DFT results

[r2SCAN] crystalline NbC on Al2O3, interfacial oxygen 7 nm⁻² (remark: a learned potential made the glass): work function of the metal surface exposed by separating the interface = 5.182 eV